{"compound": "a-SiO2 (4.1 OH/nm²)", "system": "band of the symmetric Si-Cl stretch of Cl bonded to Si (the higher in wavenumber of 2 such; one mode per cell) at the reacting site after the step O-H* + Si2Cl6 → O-Si(SiCl3)Cl2* + HCl (SiCl3 = trichlorosilyl), 1.5 nm² per periodic cell", "method": "DFT (PBEsol)", "remark": "not checked against measurements; one small patch, and a learned potential made the glass; the product may have lower forms; less sure, as it couples to atoms that were held; rough, from few k-points", "IR intensity per cell summed over both in-plane directions [km/mol]": 70}
{"compound": "Si(100)-(2×1), with one NH2 and one H on each dimer, and every NH2 on the same side of the row", "system": "band of the twist of CH2 bonded to C and N (mixed with the wag of CH2 bonded to C and N; 3 modes per cell) at the reacting site after the step N-H* + Hf(NEtMe)4 → N-Hf(NEtMe)3* + HNEtMe, 1.2 nm² cell", "method": "rev-vdW-DF2", "remark": "not checked against measurements; the product may have lower forms", "infrared intensity I_⊥ (per cell, field perpendicular to the surface plane) [km/mol]": 4.0}
{"compound": "β-Si3N4(0001) with 6.0 NH2 and 6.0 NH per nm²", "system": "band of the Si-N stretch of NH bonded to Hf and Si (mixed with the twist of NH2 bonded to Hf and Si; one mode per cell) at the reacting site after the step N-H* + N-Hf(NH2)3* → (N)2Hf(NH2)2* + NH3 (earlier: HfCl4 binds at N-H and loses Cl as HCl, then NH3 replaces the grafted group's Cl with NH2, releasing HCl (three times)), 1.5 nm² cell", "method": "DFT (PBEsol)", "remark": "not checked against measurements; the product may have lower forms", "infrared intensity I_⊥ (per cell, field perpendicular to the surface plane) [km/mol]": 34}